formula & symmetry & case & theory & third- to second-order force ratio F_3/F_2 in percent at classical thermal displacements & percentage of the inverse lifetime of heat-carrying phonons due to four-phonon collisions & percentage of lattice thermal conductivity from wave-like tunnelling \\
\hline
AlCdCuTe₃ & #8 & calculated at 300 K & r2SCAN+rVV10 & 21 & 18 & 1 \\
YAu₂S₄O₁₆ & #12 & calculated at 300 K & r2SCAN & 13 & 16 & 15 \\
WZrBaO₆ & #163 & calculated at 300 K & r2SCAN & 15 & 10 & 13 \\
ScY₂SbO₇ & #74 & calculated at 300 K & r2SCAN & 14 & 17 & 26 \\
SnZrO₄ & #15 & calculated at 600 K & r2SCAN & 19 & 10 & 22 \\
strontium magnesium diphosphate (SrMgP₂O₇) & #14 & calculated at 300 K & r2SCAN & 14 & 13 & 20 \\
HgMgSe₂ & #115 & calculated at 300 K & r2SCAN+rVV10 & 25 & 37 & 8 \\
Ti2Pd3 & Cmcm & at 600 K & r2SCAN & 26 & 18 & 23 \\
Ga₂La₄O₉ cuspidine & - & calculated at 300 K & r2SCAN & 16 & 14 & 30 \\
titanyl fluoride (TiOF₂) & #20 & calculated at 600 K & r2SCAN+rVV10 & 22 & 16 & 32 \\
InCd₂AgS₄ & #8 & calculated at 300 K & r2SCAN+rVV10 & 24 & 37 & 10 \\
SnAl₄S₇ & #7 & calculated at 600 K & r2SCAN & 24 & 32 & 38 \\